First-principles data

Task: estimate the r2SCAN+rVV10 result for LiSrBiCl6 [P-31c, No. 163].
Answer: modulus of the strontium nuclear quadrupole coupling e²Qq/h 17.3 MHz, highest NQR transition frequency for Sr 2.89 MHz, Vzz(Bi) 3.69 ×10²¹ V/m², asymmetry parameter of the electric field gradient at Bi 0.00, modulus of the bismuth nuclear quadrupole coupling e²Qq/h 37.6 MHz and highest NQR transition frequency for Bi 6.27 MHz

Q: What does r2SCAN+rVV10 give for CsCuCdS2 [Cmme, No. 67]?
A: The modulus of the copper nuclear quadrupole coupling e²Qq/h is 59.9 MHz, the highest NQR transition frequency for Cu is 30.4 MHz, the Vzz(Cd) is 2.72 ×10²¹ V/m², the asymmetry parameter of the electric field gradient at Cd is 0.30, the Vzz(S) is 1.87 ×10²¹ V/m² and the asymmetry parameter of the electric field gradient at S is 0.41.

Q: What does r2SCAN meta-GGA give for V2RuB2 [Cmmm, No. 65]?
A: The modulus of the ruthenium nuclear quadrupole coupling e²Qq/h is 32.2 MHz, the highest NQR transition frequency for Ru is 8.69 MHz, the Vzz(B) is -0.06 ×10²¹ V/m², the asymmetry parameter of the electric field gradient at B is 0.29, the modulus of the boron nuclear quadrupole coupling e²Qq/h is 0.054 MHz and the highest NQR transition frequency for B is 0.028 MHz.

Task: estimate the r2SCAN meta-GGA result for SrPd2InSn [P4/nmm, No. 129].
Answer: modulus of the indium nuclear quadrupole coupling e²Qq/h 29.3 MHz, highest NQR transition frequency for In 4.88 MHz, Vzz(Sn) -0.29 ×10²¹ V/m² and asymmetry parameter of the electric field gradient at Sn 0.00

Q: What does r2SCAN meta-GGA give for Pt3Ga2As [Cmcm, No. 63]?
A: The modulus of the arsenic nuclear quadrupole coupling e²Qq/h is 26.8 MHz and the highest NQR transition frequency for As is 14.4 MHz.

Task: estimate the r2SCAN meta-GGA result for In2S3 [R-3c].
Answer: modulus of the sulfur nuclear quadrupole coupling e²Qq/h 9.16 MHz and highest NQR transition frequency for S 4.91 MHz

Task: estimate the r2SCAN meta-GGA result for Sr2Cu2Si [C2/c, No. 15].
Answer: modulus of the copper nuclear quadrupole coupling e²Qq/h 44.6 MHz, highest NQR transition frequency for Cu 22.4 MHz, Vzz(Si) -0.54 ×10²¹ V/m² and asymmetry parameter of the electric field gradient at Si 0.34

Q: What does r2SCAN meta-GGA give for SmCu2Ge2 [I4/mmm, No. 139]?
A: The modulus of the germanium nuclear quadrupole coupling e²Qq/h is 30.1 MHz and the highest NQR transition frequency for Ge is 5.01 MHz.

Q: What does r2SCAN meta-GGA give for Y(TeO3)Cl [Pnma, No. 62]?
A: The modulus of the chlorine nuclear quadrupole coupling e²Qq/h is 8.55 MHz and the highest NQR transition frequency for Cl is 4.28 MHz.

Q: What does r2SCAN meta-GGA give for Ba2Pd4GaSb3 [P-4m2, No. 115]?
A: The modulus of the gallium nuclear quadrupole coupling e²Qq/h is 9.13 MHz and the highest NQR transition frequency for Ga is 4.57 MHz.

Task: estimate the r2SCAN meta-GGA result for Cs3NaZn2Sn2 [Pm].
Answer: modulus of the zinc nuclear quadrupole coupling e²Qq/h 37.4 MHz and highest NQR transition frequency for Zn 11.1 MHz

Task: estimate the r2SCAN+rVV10 result for CaMnIn4Se8 [R3m].
Answer: modulus of the manganese nuclear quadrupole coupling e²Qq/h 0.629 MHz and highest NQR transition frequency for Mn 0.186 MHz